A 2D sheet of ordered Sn0.25Ge0.75S0.375Se0.625 was studied in hybrid DFT (HSE06), where its ionization potential equals 5.04 eV.
Within PET-OMAD-S (machine-learned potential), Ru substituting for Os in LuOs3B2 (space group P6/mmm) (1 in 18) is found to have a substitution energy of -0.39 eV.
The point defect K_Sr in SrBe3O4 (space group P-62c) (1 in every 6 substituted) was studied in DFT (PBEsol) (remark: doubtful: the moment doesn't fit the electron count, so bands are partly filled on this k-mesh), where its calculated widest gap near the Fermi level equals 4.274 eV and its calculated gap between filled and empty levels equals 0.000 eV.
ordered Sn0.25Ge0.75Te0.125S0.125Se0.75 (space group Cm) was studied in r²SCAN+rVV10, where its mean electron mass equals 0.30 electron masses.
Within DFT (PBEsol), the (100) surface of rutile GeO2 (space group P42/mnm) (6.6 Å film) is found to have a surface energy of 1.06 J/m².
Within HSE06@PBE, a 2D sheet of Ga6TeSe3S2 (space group Cm) (1-layer-thick film) is found to have a calculated band gap of 2.81 eV.
The (11-20) surface plane of LiNbO3-type MgSiO3 (film thickness 9.7 Å) was studied in PBE+D3(BJ) (remark: doubtful: it includes the strain energy of another functional's geometry), where its surface energy equals 1.67 J/m².
Within EAM (force field), Fe2Pt3Ni3 (space group P4mm) is found to have a shear modulus (Hill average) of 53.24 GPa, a Young's modulus (Hill average) of 145.9 GPa, an elastic constant C11 of 264.8 GPa, an elastic constant C12 of 154.9 GPa, an elastic constant C13 of 174.8 GPa and an elastic constant C33 of 184.3 GPa.
The point defect V_O^{0} (site 1 of 4) in W2RuIrO8 (space group Cmm2) (relative to the pure elements, supercell of 24 atoms) was studied in DFT (PBEsol), where its defect formation energy equals 3.69 eV.
Within DFT (PBEsol), the (11-20) surface plane of BaCa2Sb2 (space group P-3m1) (film thickness 7.6 Å) (remark: doubtful: it includes the strain energy of another functional's geometry) is found to have a surface energy of 0.73 J/m².
The point defect Ti_Al in Sc2AlN3 (space group Immm) (-1.5% equibiaxial strain in (001) ∥ cubic {110}, replacing 1 in every 5) was studied in DFT (PBEsol), where its lattice constant a equals 3.015 Å, its lattice constant b equals 4.353 Å, its lattice constant c equals 9.238 Å, its mean distance from the doped site to its 6 nearest neighbours equals 2.111 Å and its change in volume per atom equals 0.333 %.
Within DFT (PBEsol), a neutral Co vacancy in Co2ZrSi2 (space group I4/mmm) (25-atom cell, from the pure elements) is found to have a defect formation energy of 1.56 eV.
HfTaSi4 (space group F222) was studied in DFT (PBE), where its density of states within about 0.4 eV of the Fermi level equals 0.248 states/eV per atom.
The (11-20) surface of Cd3S2Se (space group P3m1) (8.5 Å film) was studied in DFT (LDA), where its calculated smallest direct gap equals 1.406 eV.
Within DFT (PBE), the (11-20) surface plane of Hf2N2S (space group P63/mmc) (film thickness 3.6 Å) is found to have a surface energy of 1.33 J/m².
Within DFT (r2SCAN), a neutral C vacancy in Ge7C (space group P3m1) (32-atom cell, C-rich) is found to have a defect formation energy of -1.66 eV.
The (010) surface of Ni2Ge (space group Pnma) (7.6 Å film) was studied in DFT (LDA), where its density of states within about 0.2 eV of the Fermi level equals 0.629 states/eV per atom.
Within GW (G₀W₀@PBE), α-LiAlO2 (space group R-3m) is found to have a calculated band gap of 9.26 eV.
PbAl2SnO6 (space group R3) was studied in DFT (r2SCAN), where its mean electron mass equals 0.58 electron masses.
Within DFT (PBEsol), the point defect V_Mg^{0} in ilmenite-type MgMnO3 (simulation box of 40 atoms) (remark: doubtful: the moment doesn't fit the electron count, so bands are partly filled on this k-mesh) is found to have a net spin moment of the cell of 1.817 μB and a largest spin moment on one atom of 2.628 μB.
Within PBEsol+D3, the (110) surface plane of zinc blende TlBi (film thickness 9.7 Å) is found to have a work function of 4.02 eV.
The (11-20) surface plane of hexagonal MoP (film thickness 6.4 Å) was studied in DFT (PBEsol), where its density of states within about 0.2 eV of the Fermi level equals 0.746 states/eV per atom.
Within SevenNet-0 (machine-learned potential), a neutral Pt vacancy in CdPtF6 (space group R-3) (32-atom cell, from the pure elements) is found to have a defect formation energy of 9.32 eV.
The (010) surface plane of ordered Si0.5Ge0.5O2 (space group Cmmm) (film thickness 6.2 Å) was studied in DFT (PBEsol), where its calculated smallest direct gap equals 2.283 eV.
ordered Zr0.75Ti0.25O2 (space group P-43m) was studied in GW (G₀W₀@PBE), where its calculated band gap equals 5.13 eV.
Within PBE+D3, the point defect Bi_Cd in ordered Cd0.5Zn0.5S (space group P-4m2) (-1.5% (001) epitaxial strain, dopant fraction 1/8) (remark: doubtful: it includes the strain energy of another functional's geometry) is found to have a substitution energy of 2.60 eV.
The (100) surface plane of LaAgAl3 (space group I4mm) (film thickness 6.6 Å) was studied in DFT (LDA) (remark: doubtful: it includes the strain energy of another functional's geometry), where its surface energy equals 1.36 J/m².
Within RPBE, the (100) surface plane of ordered InTe0.5S0.5 (space group Pmn21) (film thickness 6.3 Å) is found to have an ionization potential of 4.82 eV.
Within DFT (PBEsol), the point defect V_Si^{0} in Hf3Si3N8 (space group R3) (simulation box of 28 atoms) is found to have a calculated widest gap near the Fermi level of 1.683 eV and a calculated gap between filled and empty levels of 1.683 eV.
The point defect V_Sr^{0} in SrAu2O4 (space group I41/a) (simulation box of 28 atoms) was studied in optB88-vdW, where its net spin moment of the cell equals 2 μB and its largest spin moment on one atom equals 0.168 μB.
Within DFT (r2SCAN), the (010) surface plane of Al2GeSiO7 (space group Cm) (film thickness 11.8 Å) is found to have an ionization potential of 7.38 eV.
Within SevenNet-l3i5+D3(BJ) (machine-learned potential), a 2D sheet of Sb2S3 (space group Pnma) (2L) is found to have a cleavage energy of 0.59 J/m².